DFT results

Crystal; Symmetry; Case; Method; Density of states N(E) averaged over approximately E_F ± 0.4 eV [states/eV per atom]
yttrium platinum aluminum germanide Y2Pt4Al3Ge; P-4m2; -; r2SCAN+SOC; 0.412
hafnium niobium nitride Hf5NbN6; R32; Hf-site vanadium (site 2 of 2), sublattice concentration 1/20; DFT (PBEsol); 0.300
Sr-Pd-Ag-Zn compound Sr2PdAg3Zn4; P-4m2; Zn-site Hg (HgZn) (site 1 of 3), x_Hg = 25%; DFT (PBEsol); 0.464
vanadium tungsten silicide V6WSi; Pm-3; -; HSE12; 0.480
AuCu2; P63/mmc; -; WC; 0.323
Sr3ZnN; R-3m; Ni substituting for Zn, 1 in 7; r2SCAN meta-GGA; 0.687
In-Sn-Bi compound InSnBi; P3m1; neutral Sn-on-Bi antisite (SnBi), 27-atom supercell; DFT-LDA; 0.538
Ti2SiAs3; P-4m2; neutral As-on-Si antisite (AsSi), 48-atom supercell; DFT (PBEsol); 0.337